Simulation summary

As on Ga's site near the interface of pseudomorphic In0.5Ga0.5As on InP(001), 2.3 Å into the In0.5Ga0.5As from interface 1, at a site bonded to 4 As / HISS (remark: one site in one model; the same calculation in HSE06 missed its lab check) / effective correlation energy U (charge +1): 0.33 eV
ZnO:Ti (P6_3mc, N_Ti = 5.9×10²⁰ cm⁻³, substitutional on 1.39% of the Zn sublattice), periodically doped with neutral impurities, r2SCAN cell parameters from before doping, excluding SOC / LAK on r2SCAN geometries (remark: the same calculation in HSE06 missed its lab check) / calculated change in the band gap on doping (between the host-like band edges): -0.002 eV
clean m-HfO2(001), C atom (in C4F4; bonded to 2 F and C, and to O of the surface) of reacted hexafluorobutadiene (split into C4F4 (on Hf and O) and 2 × F (on Hf)), at a coverage of 0.95/nm² / HSE06 ΔSCF on r2SCAN+rVV10 geometries (remark: its lab check passed, but had no case like this; the surface is metastable, as it has a lower form; other products may be lower; less sure, as electrons probably drifted into a level that the hole pulls down) / core-level C 1s binding energy (from the vacuum level of the adsorbate-free surface, calibrated to one measured line): 296.92 eV
cubic yttria [Ia-3], hafnium-aluminum pair (Hf_{Y}–Al_{Y}), charge 0, spin 1/2, on the Y site with 6 O at a mean 2.28 Å and the Y site with 6 O at a mean 2.28 Å, about C1 symmetry, nucleus: O with 1 Hf at 2.08 Å and 3 Y at 2.27 to 2.33 Å, 4.16 Å from the atom with the most spin / r2SCAN on HSE06 geometries (remark: in a test radical the isotropic part was over 25% off the all-electron value) / isotropic ¹⁷O hyperfine coupling a: -16.2 MHz / axial ¹⁷O hyperfine coupling b (A∥ = a + 2b): -2.72 MHz
SiO2(101) (α-cristobalite, 4.9 single silanols/nm²), band of the Si-O stretch of OH bonded to Si (the lower in wavenumber of 2 such; 3 modes per cell) at the reacting site after the step Ge-O-H* + HfCl4 → Ge-O-HfCl3* + HCl (earlier: GeCl4 binds at O-H and loses Cl as HCl, then H2O replaces the grafted group's Cl with OH, releasing HCl (three times)), lateral cell size 1.6 nm² / DFT-PBEsol (remark: such values missed their lab check in r2SCAN+rVV10; the product may have lower forms) / harmonic wavenumber (intensity-weighted mean): 897 cm-1
anatase titanium dioxide, manganese-on-titanium substitution, total magnetization (μB): 2 for q = +1, 3 for q = 0 / DD-r2SCAN + one-dimensional multiphonon theory with HSE06 coupling (remark: the same atoms are lower as another defect; the spin is unsure; may be a broken-symmetry spin state; other routes probably dominate; such values missed their lab check badly, and real capture can be far faster) / direct multiphonon capture cross-section at 300 K (electron capture at charge +1): 7.6e-22 cm²
the reaction AlH(CH3)2* → AlH(CH3)* + CH3* on Al/Ni-terminated NiAl(110) precovered with 3.2 PF3 per nm², 0.94 nm² cell / RPBE//rev-vdW-DF2 (remark: this method puts whole depositions too far uphill) / reaction energy (each species adsorbed separately): -0.17 eV
bare Ir(111), band of the Si-Cl stretch of Cl bonded to Ir and Si (mixed with the bend of IrH bonded to 9 Ir and Si; symmetric Ir-Si stretch of SiH bonded to Cl and two Ir; the lower in wavenumber of 2 such; one mode per cell) at the reacting site before the step SiH2Cl* → SiH2* + Cl* (earlier: SiH2Cl2 dissociates at its bond to Cl), 1.0 nm² cell / DFT-PBEsol (remark: such values missed their lab check in r2SCAN+rVV10; one H had left the Si atom beforehand, which the equation doesn't show) / harmonic wavenumber: 376 cm-1
beta-Si3N4 [P63/m], C on N's site next to a vacancy of N, on the N site with 3 Si neighbours at a mean 1.73 Å and the N site with 3 Si neighbours at a mean 1.74 Å, net spin 0 μB at charge 0 and 1 μB at charge -1 / DFT-r2SCAN (remark: such values missed their lab check) / relaxation energy (charge 0, from the geometry of charge -1): 1.06 eV / Huang Rhys factor (charge 0, from the geometry of charge -1): 38 / effective phonon energy (charge 0, along the 0/-1 configuration coordinate): 23 meV / relaxation energy (charge -1, from the geometry of charge 0): 1.50 eV / Huang Rhys factor (charge -1, from the geometry of charge 0): 40 / effective phonon energy (charge -1, along the 0/-1 configuration coordinate): 33 meV
the aqueous oxidation of the Ge-Si bond of GeH2(OH)-SiH3 (a cluster model of SiGe) by H2SO5, 3 further explicit waters, etchant at 1 mol/L, its parts already together, multistep oxidation / r2SCAN-D4/SMD//B3LYP-D4 (remark: this method missed its lab check; the change with temperature is unreliable; ωB97M-V's barriers for Ge and SiGe are far above those from measured etch rates) / log10 of the Eyring rate per bond in s⁻¹ (80 °C, 1 mol/L of preassociated etchant): 1.4 / log10 of the Eyring rate per bond in s⁻¹ (130 °C, 1 mol/L of preassociated etchant): 1.6
clean GaN(10-10), C atom (bonded to O and 2 C, and to N of the surface) of intact adsorbed hexafluoroacetylacetone (enol), at a coverage of 1.01/nm² / HSE06 ΔSCF on r2SCAN+rVV10 geometries (remark: its lab check passed, but had no case like this; at best metastable, as a reacted form is lower) / core-level C 1s binding energy (from the vacuum level of the adsorbate-free surface, calibrated to one measured line): 292.96 eV
aqueous conversion of [Mn(C6H5O7)(H2O)3] (octahedral, quintet, ligand bound by 1 alcohol O and 2 carboxyl O, protonated at carboxyl O) to [Mn(C6H5O7)(H2O)2] (square pyramidal, quintet, ligand bound by 1 alcohol O and 2 carboxyl O, protonated at carboxyl O), balanced by liquid water; ligand, in any protonation state: citrate / ωB97M-V/SMD//B3LYP-D4 with no outer waters (remark: not checked against measurements) / standard Gibbs energy change at 25 °C: 20.6 kJ/mol
Mg and V co-doped wurtzite AlN (8.33% and 4.17% of cation sites, respectively), fully relaxed, one Al42Mg4V2N48 SQS, uniform switching through the layered hexagonal (P6_3/mmc) structure / r2SCAN+rVV10 / mean travel of the anions relative to the cations: 1.169 Å / effective charge of an anion over its travel: -2.97 e
wurtzite zinc oxide [P63mc], carbon-on-oxygen substitution, total magnetization (μB): 0 for q = +4, 1 for q = +3 / DD-r2SCAN (remark: the same atoms are lower as another defect; one charge is never the lowest (negative U); an unsure charge correction) / mass-weighted displacement ΔQ between the charge states (+4/+3): 6.56 amu^½ Å / largest displacement of an atom between the charge states (+4/+3): 0.39 Å
SrTiO3 in the perovskite structure with 4 Ca and 4 Hf substituting for Sr and Ti, respectively, per 8 f.u., 1 SQS cell, unstressed, sp. gr. P1, a_pc ≤ b_pc ≤ c_pc, monodomain, 0 K, const. strain / DFT (LDA) (remark: the same calculation in r2SCAN+rVV10 missed its lab check; the perovskite cell's tilts and polarity may come from its cation order; the cell is polar, so this may be a frozen ferroelectric's response; omits the quantum motion that keeps real SrTiO3 non-polar) / lowest principal static permittivity: 45.1 / middle principal static permittivity: 50.0 / highest principal static permittivity: 86.7
NiSi [Pnma], free-standing 3 nm thick (010) film, 18 atomic layers, with 3.5 N atoms/nm² adsorbed in an ordered layer on the top face, 300 K, current along [100] / DFT-r2SCAN (remark: not checked against measurements) / ballistic conductance per width: 20.3 G₀/nm / ballistic conductance per cross-sectional area: 0.524 ×10¹⁵ S/m² / ratio to the bulk's ballistic conductance per area: 0.809 / ratio to the bulk's conductivity (at the same constant relaxation time): 0.646 / ratio to the clean film's ballistic conductance (along the same crystal direction): 0.907
sapphire (aluminum oxide), yttrium-carbon pair (Y_{Al}–C_{O}), charge +1, spin 1/2, about C1 symmetry, nucleus: Al with 5 O at 1.86 to 1.99 Å and 1 C at 2.10 Å, 2.1 Å from the atom with the most spin / r2SCAN on HSE06 geometries (remark: a lower, rearranged state exists) / quadrupole coupling eQVzz/h of ²⁷Al: -3.47 MHz / net spin on the atom (in its Voronoi cell): 0.029 electrons
initially bare 4H-SiC(11-20) after adsorption of 3.7 Br per nm², reaction HBr(g) → Br(surface) + 1/2 H2(g), lateral cell area of 1.07 nm² / HSE06//r2SCAN+rVV10 (remark: r2SCAN+rVV10 missed its lab check on metals) / mean reaction energy (from zero up to this coverage): -1.10 eV
WC [P-6m2], Rh on W's site, rich limits set by the pure elements or spontaneous vacancies, ignoring other compounds / PBEsol on r2SCAN geometries (remark: not checked against measurements) / solution energy (W-rich, Rh from bulk Rh): 2.14 eV / solution energy (C-rich, Rh from bulk Rh): 1.65 eV
zinc blende boron phosphide, nickel-on-boron substitution, charge state +1 / DFT-r2SCAN (remark: rough, as its electronic state depends on the k-points) / distance from Ni to P (the 2 nearest P): 2.08 Å / stretching force constant between Ni and P (the 2 nearest P): 13.6 eV/Å² / distance from Ni to P (the 3rd to 4th nearest P): 2.14 Å / stretching force constant between Ni and P (the 3rd to 4th nearest P): 9.2 eV/Å²
hydroxylated monoclinic ZrO2(-111), with 4.5 bridging OH per nm², band of the Hf-O stretch of O bonded to Hf and Zr (one mode per cell) at the reacting site after the step O-HfCl3* + H2O → O-HfCl2(OH)* + HCl (earlier: HfCl4 binds at O-H and loses Cl as HCl), 1.3 nm² cell / rev-vdW-DF2 (remark: the product may have lower forms) / mean length of the stretching bonds: 1.927 Å
gas-phase ligand exchange between HfI4 and Ga(CH3)3 to form Hf(CH3)I3 and Ga(CH3)2I / collision-limit rate theory on ωB97M-V//ωB97X-D3(BJ) (remark: not checked against measurements; no saddle was found, and the real rate may be far lower) / log10 of an upper bound on the rate constant in cm³ molecule⁻¹ s⁻¹ (100 °C, high-pressure limit): -10.1 / log10 of an upper bound on the rate constant in cm³ molecule⁻¹ s⁻¹ (200 °C, high-pressure limit): -9.8 / log10 of an upper bound on the rate constant in cm³ molecule⁻¹ s⁻¹ (300 °C, high-pressure limit): -9.7 / log10 of an upper bound on the rate constant in cm³ molecule⁻¹ s⁻¹ (400 °C, high-pressure limit): -9.6
Ge(001)–GeO2 interface, O atom (bonded to 2 Ge at 1.74 to 1.75 Å with an angle of 135°; 2.6 Å from the defect's centre; 2.8 Å into the amorphous GeO2 from the interface) at an O vacancy (charge 0; 2.6 Å into the amorphous GeO2 from the interface) in a stack / r2SCAN ΔSCF on HSE06 geometries (remark: atoms' shifts narrowly missed their lab check; one small model of the interface) / core-level O 1s binding-energy shift (relative to the same atom without the defect): 0.19 eV
amorphous In-Ga-Zn oxide (In:Ga:Zn = 1:4:1), Ga atom (with a share of the trapped electrons; neighbours O at 1.88, 1.89 and 1.93 Å; nearest metal Ga at 2.60 Å; 1.42 Å from the defect) at an O vacancy (charge 0; the missing O was bonded to 3 Ga; nearest metals Ga at 1.4 Å, Ga at 1.7 Å, Ga at 2.4 Å, Ga at 3.5 Å and In at 3.6 Å) / HSE06 on r2SCAN geometries (remark: such values missed their lab check; a learned potential made the glass; the sign means little, as η is near 1) / quadrupole coupling C_Q of ⁷¹Ga: -15.4 MHz / field-gradient asymmetry η: 0.84
O_i near the a-Al2O3/a-InGaZnO4 interface, within amorphous InGaZnO4 at 3.0 Å from interface 2, bonding changes from 1 In + 1 O + 1 Zn at charge 0 to 1 Al + 2 In + 1 Zn at charge -2 / DFT-HSE06 (remark: one site in one model; its depth differs with its charge) / net spin moment (charge state -2): 0.00 μB / length of the O atom's shortest bond, to Al (charge state -2): 1.900 Å / intrinsic atomic orbital (IAO) charge of the O atom (charge state -2): -0.98 e
hydroxylated h-La2O3(0001) with 10.0 OH nm⁻², surface O atom (bonded to H and 3 La, and to Hf of the adsorbate; donating an H bond to N; 0.2 Å below the adsorbate-free surface's top heavy atom) beside the adsorbed product of the step O-Hf(NEtMe)3* + H2O → O-Hf(NEtMe)2(OH)* + HNEtMe (earlier: Hf(NEtMe)4 binds at O-H and loses NEtMe as HNEtMe), at a coverage of 0.83/nm² / r2SCAN ΔSCF on r2SCAN+rVV10 geometries (remark: its lab check passed, but had no case like this; one of several forms of this termination; the surface is metastable, as it has a lower form; the substrate's O line converged slowly; the product may have lower forms) / initial-state part of the O 1s shift (relative to the substrate's own line): 0.84 eV
amorphous In-Ga oxide (In:Ga = 1:5), O atom (bonded to 1 In and 2 Ga; 3.03 Å from the defect) at an O vacancy holding one H (charge +1; as H on metal; the missing O was bonded to 1 In and 2 Ga; nearest metals Ga at 1.8 Å, In at 2.3 Å, Ga at 3.0 Å, Ga at 3.6 Å and Ga at 3.7 Å) / HSE06 on r2SCAN geometries (remark: such values missed their lab check; a learned potential made the glass; includes a lasting rearrangement of the glass) / quadrupole coupling C_Q of ¹⁷O: 3.90 MHz
a layer of atomic H on the Si/Ti-terminated Ti5Si3(0001) surface, 10.4 H atoms/nm² / r2SCAN+rVV10 on rescaled rev-vdW-DF2 geometries (remark: the same calculation in rev-vdW-DF2 missed its lab check on pure metals; the slab may have a lower magnetic state) / mean adsorption energy per H atom (H taken from gaseous ½ H2, negative if exothermic): -0.41 eV
CuInP2S6-type monolayer of CuScP2Se6, up-polarized, optimized from a polar initial structure / DFT-r2SCAN (remark: the same calculation in r2SCAN+rVV10 missed its lab check; another form is lower than the polar one) / height of the mobile cation above the layer's middle: 1.236 Å
F-for-O substitution in amorphous In-Zn oxide with 1 In to every 5 Zn, O site, d(O–Zn) = 1.98, 2.01 Å and d(O–In) = 2.16, 2.23 Å in the pristine structure / HSE06 (relaxed in HSE06) (remark: a learned potential made the glass; not checked against measurements; one site in one model) / Fermi level, counted upwards from the conduction band minimum, at which the ion takes two electrons and parts into a neutral O vacancy and a distant ion (charge +1): 0.61 eV
the aqueous cleavage of the Si-O bond of SiF3-OHf(OH)3 (a cluster model of a silicate of Hf) by water (helped by H3PO4), 3 further explicit waters, etchant at 1 mol/L, associative path / ωB97M-V/C-PCM//B3LYP-D4 (remark: this method missed its lab check; includes the metal's uptake of water; the metal may hold too few waters; forms with a further bridge, which can be much lower, were left out) / Gibbs energy of the reactant complex relative to the separated reactants (25 °C): -53.2 kJ/mol / Gibbs energy of the first transition state relative to the separated reactants (Si-O forms and 2 H transfers, 25 °C): -48.3 kJ/mol / Gibbs energy of the first intermediate relative to the separated reactants (adduct, 25 °C): -64.5 kJ/mol / Gibbs energy of the second intermediate relative to the separated reactants (adduct, 25 °C): -32.9 kJ/mol / Gibbs energy of the third transition state relative to the separated reactants (Si-O forms, 25 °C): -33.3 kJ/mol / Gibbs energy of the third intermediate relative to the separated reactants (adduct, 25 °C): -55.2 kJ/mol
the reaction Pt(PF3)* → Pt* + PF3* on Si-terminated PtSi(011) (axes b < a < c) precovered with 10.1 Si per nm², 1.58 nm² cell / harmonic transition-state theory on rev-vdW-DF2 (remark: this method missed its lab check on clean surfaces' barriers; the saddle has no imaginary mode on a rigid slab) / log10 of the forward rate constant in s⁻¹ (200 °C): -1.1 / log10 of the forward rate constant in s⁻¹ (300 °C): 1.5 / log10 of the forward rate constant in s⁻¹ (400 °C): 3.3